Calculated properties

We ran rev-vdW-DF2 on the surface reaction CF(a) → C(a) + F(a) on the Mo(110) facet (remark: this method missed its lab check) and found that its activation barrier from the adsorbed reactant is 0.64 eV.